Formula & Symmetry & Case & Method & Result \\
\hline
zinc-blende MgSe & F$\bar{4}$3m & (001) biaxial strain, ε = -1.5% & PET-OMat-S (machine-learned potential) & energy difference ΔE with respect to the unstrained lattice 1.709 meV per atom; average in-plane stress (σ$_{xx}$ + σ$_{yy}$)/2 (tensile > 0) -0.684 GPa \\
rock-salt PbTe & Fm-3m & +1.2% shear strain between [110] and [001] & GFN1-xTB (tight binding) & energy difference ΔE with respect to the unstrained lattice 0.213 meV per atom; τ$_{shear}$ 0.172 GPa \\
PtNi$_3$Pd$_8$ & P1 & uniaxial strain ∥ [100]: +1.6%, transverse dimensions constant & EAM (force field) & energy difference ΔE with respect to the unstrained lattice 2.544 meV per atom; longitudinal stress in uniaxial tension (+) or compression (−) 3.585 GPa \\
cubic Laves phase Co$_2$Zr & - & (001) biaxial strain, ε = +1.5% & EAM (force field) & energy difference ΔE with respect to the unstrained lattice 3.909 meV per atom; average in-plane stress (σ$_{xx}$ + σ$_{yy}$)/2 (tensile > 0) 2.945 GPa \\
AgZnIn2 & R-3m & +1.2% biaxial strain in the (0001) plane & HSE & energy difference ΔE with respect to the unstrained lattice 2.195 meV per atom; average in-plane stress (σ$_{xx}$ + σ$_{yy}$)/2 (tensile > 0) 1.213 GPa \\
Pd$_2$SmLiP$_2$ & P$\bar{3}$m1 & uniaxially strained by -1.2% along [1$\bar{1}$00] & CHGNet 0.3.0 (machine-learned potential) & energy difference ΔE with respect to the unstrained lattice 0.409 meV per atom; longitudinal stress in uniaxial tension (+) or compression (−) -0.690 GPa \\
Fe$_2$NaSb$_2$ & I4/mmm & uniaxially strained by +1.6% along [100] & PET-OMat-S (machine-learned potential) & energy difference ΔE with respect to the unstrained lattice -0.050 meV per atom; longitudinal stress in uniaxial tension (+) or compression (−) 0.031 GPa \\
tetragonal LaVO4 & I41/amd & +1% uniaxial strain along [100] & SOGGA & energy difference ΔE with respect to the unstrained lattice 0.675 meV per atom; longitudinal stress in uniaxial tension (+) or compression (−) 1.682 GPa \\
TiZrSrBaO$_6$ & F$\bar{4}$3m & uniaxially strained by +4.5% along [001] & PBEsol+U & energy difference ΔE with respect to the unstrained lattice 20.69 meV per atom; longitudinal stress in uniaxial tension (+) or compression (−) 10.52 GPa \\
ReKF$_6$ & Fm$\bar{3}$m & uniaxial strain ∥ [110]: +3%, transverse dimensions constant & PET-OMat-S (machine-learned potential) & energy difference ΔE with respect to the unstrained lattice 1.449 meV per atom; longitudinal stress in uniaxial tension (+) or compression (−) 0.610 GPa \\
Sc5Ag4Zn & P4/mmm & -3% uniaxial strain along [110] & PET-OMAD-S (machine-learned potential) & energy difference ΔE with respect to the unstrained lattice 4.789 meV per atom; longitudinal stress in uniaxial tension (+) or compression (−) -2.624 GPa \\
monoclinic AlNbO4 & C2/m & +0.8% uniaxial strain along [010] & r²SCAN & energy difference ΔE with respect to the unstrained lattice 0.610 meV per atom; longitudinal stress in uniaxial tension (+) or compression (−) 2.295 GPa \\
Co7Ag & Fmm2 & +2% biaxial strain in the (001) plane & EAM (force field) & energy difference ΔE with respect to the unstrained lattice 6.769 meV per atom; average in-plane stress (σ$_{xx}$ + σ$_{yy}$)/2 (tensile > 0) 4.407 GPa \\
CoRh$_3$Ru$_4$ & Pm & +1.6% biaxial (001) strain at constant perpendicular cell length & MACE-MPA-0 (machine-learned potential) & energy difference ΔE with respect to the unstrained lattice 15.41 meV per atom; average in-plane stress (σ$_{xx}$ + σ$_{yy}$)/2 (tensile > 0) 10.76 GPa \\
Al$_3$Au$_3$Zr$_2$Sc & Amm2 & +2% biaxial (001) strain at constant perpendicular cell length & MACE-MPA-0 (machine-learned potential) & energy difference ΔE with respect to the unstrained lattice 12.19 meV per atom; average in-plane stress (σ$_{xx}$ + σ$_{yy}$)/2 (tensile > 0) 4.930 GPa \\
Cu$_4$Ag$_3$ & I4/mmm & (001) biaxial strain, ε = -3% & PET-OMat-S (machine-learned potential) & energy difference ΔE with respect to the unstrained lattice 3.538 meV per atom; average in-plane stress (σ$_{xx}$ + σ$_{yy}$)/2 (tensile > 0) -1.319 GPa \\
NiTa$_3$W$_2$ & P4/mmm & under +4.5% shear between [001] and [100] & EAM (force field) & energy difference ΔE with respect to the unstrained lattice 10.81 meV per atom; τ$_{shear}$ 4.753 GPa \\
C4H6Cl10Ge4 & P-1 & +1% uniaxial strain along [010] & MACE-MPA-0+D3(BJ) (machine-learned potential) & energy difference ΔE with respect to the unstrained lattice 0.018 meV per atom; longitudinal stress in uniaxial tension (+) or compression (−) 0.054 GPa \\
BaF2 & P4/nmm & -0.5% uniaxial strain along [110] & PET-OMat-S (machine-learned potential) & energy difference ΔE with respect to the unstrained lattice 0.048 meV per atom; longitudinal stress in uniaxial tension (+) or compression (−) -0.157 GPa \\
TiZrMg$_2$O$_6$ & R3 & (11$\bar{2}$0) biaxial strain, ε = +1.2% & rigid-ion Morse (force field) & energy difference ΔE with respect to the unstrained lattice 3.322 meV per atom; average in-plane stress (σ$_{xx}$ + σ$_{yy}$)/2 (tensile > 0) 3.949 GPa \\
MgLa$_2$BaS$_5$ & I4/mcm & uniaxially strained by -2% along [110] & PET-OMAD-S (machine-learned potential) & energy difference ΔE with respect to the unstrained lattice 1.902 meV per atom; longitudinal stress in uniaxial tension (+) or compression (−) -1.280 GPa \\
Ti$_2$YS$_4$I & P4/mmm & (001) biaxial strain, ε = -3% & PET-OMAD-S (machine-learned potential) & energy difference ΔE with respect to the unstrained lattice 31.23 meV per atom; average in-plane stress (σ$_{xx}$ + σ$_{yy}$)/2 (tensile > 0) -7.090 GPa \\
UCs$_2$O$_4$ & Cmmm & uniaxial strain ∥ [100]: +3%, transverse dimensions constant & PBEsol+U & energy difference ΔE with respect to the unstrained lattice 2.578 meV per atom; longitudinal stress in uniaxial tension (+) or compression (−) 1.029 GPa \\
Sn$_3$GeO$_8$ & Immm & -2.4% biaxial (001) strain at constant perpendicular cell length & MACE-MPA-0 (machine-learned potential) & energy difference ΔE with respect to the unstrained lattice 24.19 meV per atom; average in-plane stress (σ$_{xx}$ + σ$_{yy}$)/2 (tensile > 0) -14.57 GPa \\
MnLi$_2$SiSe$_4$ & I$\bar{4}$2m & (001) biaxial strain, ε = +2.25% & PET-OMat-S (machine-learned potential) & energy difference ΔE with respect to the unstrained lattice 4.488 meV per atom; average in-plane stress (σ$_{xx}$ + σ$_{yy}$)/2 (tensile > 0) 1.341 GPa \\
GaIn$_3$PAs$_3$ & P3m1 & +1.5% biaxial (0001) strain at constant perpendicular cell length & rMS-RPBEl & energy difference ΔE with respect to the unstrained lattice 5.043 meV per atom; average in-plane stress (σ$_{xx}$ + σ$_{yy}$)/2 (tensile > 0) 1.875 GPa \\
Ni$_4$Co$_3$Fe & Immm & +1.6% biaxial (100) strain at constant perpendicular cell length & EAM (force field) & energy difference ΔE with respect to the unstrained lattice 6.239 meV per atom; average in-plane stress (σ$_{xx}$ + σ$_{yy}$)/2 (tensile > 0) 5.312 GPa \\
γ′-Co$_3$Ti & - & uniaxially strained by +1.5% along [111] & EAM (force field) & energy difference ΔE with respect to the unstrained lattice 1.996 meV per atom; longitudinal stress in uniaxial tension (+) or compression (−) 3.362 GPa \\
BiInCs$_2$I$_6$ & Fm$\bar{3}$m & +3% biaxial (111) strain at constant perpendicular cell length & GGA-PBEsol & energy difference ΔE with respect to the unstrained lattice 6.689 meV per atom; average in-plane stress (σ$_{xx}$ + σ$_{yy}$)/2 (tensile > 0) 0.727 GPa \\
Mo$_2$Ag$_2$O$_7$ & P$\bar{1}$ & (100) biaxial strain, ε = +1% & r²SCAN & energy difference ΔE with respect to the unstrained lattice 0.605 meV per atom; average in-plane stress (σ$_{xx}$ + σ$_{yy}$)/2 (tensile > 0) 0.707 GPa \\
Cd2Sn2PSb3 & C2 & -1.2% biaxial strain in the (001) plane & GGA-PBEsol & energy difference ΔE with respect to the unstrained lattice 2.209 meV per atom; average in-plane stress (σ$_{xx}$ + σ$_{yy}$)/2 (tensile > 0) -0.881 GPa \\
AlCuSSe & I2$_1$2$_1$2$_1$ & (010) biaxial strain, ε = +2% & r²SCAN & energy difference ΔE with respect to the unstrained lattice 4.568 meV per atom; average in-plane stress (σ$_{xx}$ + σ$_{yy}$)/2 (tensile > 0) 1.856 GPa \\